{"formula": "tetragonal Mg₄Ta₂Pd₃Ir₃", "sg": "P4/mmm, No. 123", "xc": "vdW-DF-C09", "atomic volume [A^3/atom]": 15.4}
{"formula": "rhombohedral Rb₃TeO₃F₃", "sg": "R3, No. 146", "case": "lattice fixed to that of Cs₃TeO₃F₃", "xc": "r²SCAN+D3(BJ)", "calculated minimum direct band gap [eV]": 3.110}
{"formula": "orthorhombic Ru₂AgCu₃", "sg": "Amm2, No. 38", "case": "+3% uniaxial deformation along [001]", "xc": "HSE06", "density of electronic states g(E) within roughly 0.2 eV on either side of the Fermi level [states/eV per atom]": 0.601, "strain energy [meV atom⁻¹]": 4.861, "uniaxial stress (+ tensile, − compressive) [GPa]": 3.676}
{"formula": "yavapaiite-type SrGeP₂O₈", "sg": "C2/m, No. 12", "case": "ε_biax = -1.2% in the (001) plane", "xc": "r2SCAN", "unit cell dimension a [Å]": 7.758, "lattice constant b [Å]": 5.027, "lattice constant c [Å]": 7.404, "density [g/cm^3]": 4.041, "average nearest-neighbor distance [Å]": 1.639, "shortest P–neighbor distance in the first coordination shell [Å]": 1.505}